Computed values

VGe (space group P2_13, No. 198), (001) face, 9.6-Å-thick slab by PET-OMat-S (machine-learned potential) -> specific surface energy 1.51 J m-2
MgCd2S2Te (space group P3m1, No. 156), (11-20) face, 10.6-Å-thick slab by HISS+SOC (remark: doubtful: it includes the strain energy of another functional's geometry) -> specific surface energy 0.32 J m-2
La2PtAs (space group Cmcm, No. 63), (010) face, 11.8-Å-thick slab by SevenNet-l3i5 (machine-learned potential) -> specific surface energy 0.49 J m-2
Sc2NiAl4Si2 (space group I4/mmm, No. 139), (101) face, 7.8-Å-thick slab by vdW-DF3-opt2 (remark: doubtful: it includes the strain energy of another functional's geometry) -> specific surface energy 1.55 J m-2
Ni6In2SnSb (space group P-6m2), (11-20) surface, 4.1 Å film by HSE06 (remark: doubtful: it includes the strain energy of another functional's geometry) -> specific surface energy 1.19 J m-2
Y2ScZr3N6 (space group C2/m, No. 12), (010) face, 14.7-Å-thick slab by r²SCAN+SOC (remark: doubtful: it includes the strain energy of another functional's geometry) -> specific surface energy 2.51 J m-2
Li2YO6I (space group R-3), (11-20) surface, 7.7 Å film by SG4 (remark: doubtful: it includes the strain energy of another functional's geometry) -> specific surface energy 1.45 J m-2
Mg2InBi (space group Pmmn), (100) surface, 10.5 Å film by HSE06 (remark: doubtful: it includes the strain energy of another functional's geometry) -> specific surface energy 0.30 J m-2
Cd3O2S (space group Cc), (010) surface, 17.0 Å film by r2SCAN -> specific surface energy 0.62 J m-2
OsRuP4 (space group P2/m, No. 10), (110) face, 5.0-Å-thick slab by HSEsol+SOC (remark: doubtful: it includes the strain energy of another functional's geometry) -> specific surface energy 1.29 J m-2
BaCu2Al (space group Pmmn, No. 59), (010) face, 3.5-Å-thick slab by HSE06 (remark: doubtful: it includes the strain energy of another functional's geometry) -> specific surface energy 0.89 J m-2
Rb3CoH6 (space group Fm-3m, No. 225), (110) face, 8.9-Å-thick slab by MACE-MPA-0 (machine-learned potential) -> specific surface energy 0.31 J m-2
Co2PtAl3 (space group P4/mmm, No. 123), (101) face, 10.7-Å-thick slab by r2SCAN -> specific surface energy 2.47 J m-2
Hf2TaNbGe2 (space group Immm, No. 71), (001) face, 14.7-Å-thick slab by SevenNet-l3i5 (machine-learned potential) -> specific surface energy 1.33 J m-2
Ta2W3Si10 (space group C2/m), (001) surface, 10.2 Å film by PBEsol -> specific surface energy 2.35 J m-2
Ba2Pd6CuP (space group R-3m, No. 166), (11-20) face, 10.2-Å-thick slab by HISS (remark: doubtful: it includes the strain energy of another functional's geometry) -> specific surface energy 0.78 J m-2
CaRuAsF (space group P4/nmm, No. 129), (100) face, 12.1-Å-thick slab by GAM (remark: doubtful: it includes the strain energy of another functional's geometry) -> specific surface energy 1.01 J m-2
BaScAs (space group P4/nmm, No. 129), (101) face, 11.9-Å-thick slab by PET-MAD-S 1.6 (machine-learned potential) -> specific surface energy 0.85 J m-2
CeRh2Ge2 (space group I4/mmm), (100) surface, 6.2 Å film by HISS (remark: doubtful: it includes the strain energy of another functional's geometry) -> specific surface energy 1.69 J m-2
vanadium sesquioxide (V2O3) (space group R-3, No. 148), (11-20) face, 9.5-Å-thick slab by PET-OMat-S (machine-learned potential) -> specific surface energy 1.29 J m-2
Zr4AlAs (space group P4/mcc, No. 124), (101) face, 4.2-Å-thick slab by PET-OMAD-S (machine-learned potential) -> specific surface energy 1.70 J m-2
La5PAs4 (space group Immm, No. 71), (100) face, 8.6-Å-thick slab by r2SCAN -> specific surface energy 1.17 J m-2
TiCuB (space group Cmcm, No. 63), (001) face, 4.5-Å-thick slab by r2SCAN -> specific surface energy 2.89 J m-2
MgRh3In2 (space group P-3m1), (10-10) surface, 7.7 Å film by HSE03 (remark: doubtful: it includes the strain energy of another functional's geometry) -> specific surface energy 1.88 J m-2
zirconium disulfide (ZrS2) (space group Fd-3m, No. 227), (001) face, 12.9-Å-thick slab by HISS (remark: doubtful: it includes the strain energy of another functional's geometry) -> specific surface energy 0.58 J m-2
W2MoCo3 (space group Pmm2), (110) surface, 4.3 Å film by AM05 (remark: doubtful: it includes the strain energy of another functional's geometry) -> specific surface energy 2.93 J m-2
PtSn4 (space group P4/nbm, No. 125), (100) face, 9.7-Å-thick slab by LDA (remark: doubtful: it includes the strain energy of another functional's geometry) -> specific surface energy 0.87 J m-2
Ta5VMo4 (space group P4/mmm), (101) surface, 9.4 Å film by HSE06 (remark: doubtful: it includes the strain energy of another functional's geometry) -> specific surface energy 3.28 J m-2
Ga5Al7 (space group C2/m), (100) surface, 6.6 Å film by vdW-DF-cx (remark: doubtful: it includes the strain energy of another functional's geometry) -> specific surface energy 0.83 J m-2
Pd3CuZn (space group Cmcm), (110) surface, 7.9 Å film by PBEsol -> specific surface energy 1.90 J m-2
Y3PtIn3Sn2 (space group P-62m), (10-10) surface, 19.5 Å film by r²SCAN+D3(BJ)-ATM -> specific surface energy 0.81 J m-2
Cd4ZnSeTe4 (space group Cm), (010) surface, 4.5 Å film by LDA (remark: doubtful: it includes the strain energy of another functional's geometry) -> specific surface energy 0.38 J m-2